First-principles data

According to PBEsol, Nb<sub>7</sub>Zr (P2/m) ((100)-plane biaxial strain: -1.5%) has a volume of 17.8 Å³ per atom. According to TPSS, ordered Ge<sub>0.25</sub>Si<sub>0.75</sub> (P3m1) (under 2 GPa) has a mean electron mass of 0.27 electron masses. According to PBE, a sheet of CeTe3 (+1% biaxial strain in its plane) (remark: doubtful) has a net moment of 0.17 μB per atom. At the optB88-vdW level, As<sub>2</sub>In<sub>4</sub>NP (P-42m) (under 2 GPa) (remark: doubtful) shows a density of states within about 0.2 eV of the Fermi level of 0.067 states/eV per atom.